HSE06 predicts that I on S's site in 3R-MoS2 (R3m) (on the 3a site with 3 Mo neighbours at a mean 2.40 Å) has a nearest-neighbour I–Mo distance, charge state 0 of 2.72 angstrom, an I off-site displacement, q = 0 of 0.47 angstrom, a nearest-neighbour I–Mo distance, charge state -1 of 2.82 angstrom and an I off-site displacement, q = -1 of 0.51 angstrom.